Calculated properties

crystal	symmetry	functional	calculated lowest direct band-gap energy E_dir [eV]	median photon energy hν for optical transitions [eV]
tetragonal Zr₄O₄TeS₃	I4mm	HSE06+D3(BJ)	1.749	5.727